Q: What does transition-state theory on optB88-vdW//r2SCAN+rVV10 give for the reaction O-H* + MoCl5 → O-MoCl4* + HCl on α-cristobalite SiO2(101) with 4.9 single silanols per nm² (1.63 nm² cell, gas at 10 Pa) (remark: not checked against measurements)?
A: The E_a for desorption of the gaseous product (Arrhenius, 250 °C) is 0.40 eV and the 250 °C desorption rate constant of the gaseous product, as log10(k/s⁻¹) is 12.9.